At the SCAN level, GaO (space group #71) shows a volume of 13.4 Å³/atom.
At the vdW-DF2 level, GaIn2P3 (space group #119) shows a volume of 26.9 Å³/atom.
At the GGA-PBEsol level, AlCdSbTe (space group #160) (in the ZnAlSbTe lattice) shows a theoretical smallest direct gap of 1.531 eV.
According to r²SCAN, Ga2Cu2ScY (space group #164) has a lowest optical phonon at the zone centre (negative if imaginary) of 85.71 cm⁻¹.